Formula  Space group  Case  Functional  Remark  Result
Sr2MgIr3Sb4  P-4m2  -  rev-vdW-DF2  -  electronic density of states near the Fermi level (within about 0.4 eV) 0.515 states/eV per atom
ScHfTi2Sb2 (1 0 0)  I4mm  3.9 Å film  r²SCAN+SOC  -  electronic density of states near the Fermi level (within about 0.2 eV) 1.557 states/eV per atom
Sc7Ge2Te2  Imm2  -  PET-OMat-S (machine-learned potential)  without LO-TO splitting  highest-frequency Γ mode without LO–TO splitting 264 cm-1
BaZrIr  P4/nmm  -  DFT-HSE06  -  electronic density of states near the Fermi level (within about 0.4 eV) 0.781 states/eV per atom